tetragonal Sc2AgAl (P4/mmm) (on the lattice of Sc2CuAl) was studied in DFT-r2SCAN, where its in-plane ρ_0 × λ (⊥ c) equals 17.04 10⁻¹⁶ Ω m² and its ρ_0 × λ (∥ c) equals 11.60 10⁻¹⁶ Ω m².